* PuSi (1 1 1) (No. 62): r²SCAN surface energy per unit area 1.27 J m-2
* Mn₂Co₃Al (1 0 0) (No. 65): r²SCAN surface energy per unit area 2.42 J m-2
* Sr2Ga2O5 (Pbca), (010) surface: r²SCAN surface energy per unit area 1.23 J m-2
* InAlBi₂ (1 0 0) (No. 122): PBEsol surface energy per unit area 0.45 J m-2
* Bi₃AsS₃ (2 0 -1) (No. 11): r2SCAN+rVV10 surface energy per unit area 0.37 J m-2
* ZrFe₂SiC (1 1 0) (No. 63): r²SCAN surface energy per unit area 2.54 J m-2
* Cu₂ZrCl₆ (0 0 1) (No. 1): r2SCAN+D4 surface energy per unit area 0.12 J m-2
* Sn₄OF₆ (0 2 1) (No. 19): r²SCAN (remark: perhaps lowered by a distortion) surface energy per unit area 0.18 J m-2
* Mn₃Fe₂ (0001) (No. 166): r²SCAN surface energy per unit area 2.21 J m-2
* LuGa(BO₃)₂ (2-1-16) (No. 148): r²SCAN surface energy per unit area 1.08 J m-2
* Pt₂Al₃ (0001) (No. 164): r2SCAN+rVV10 surface energy per unit area 1.82 J m-2
* Y5Sb3 (P63/mcm), (10-12) surface: r²SCAN surface energy per unit area 0.92 J m-2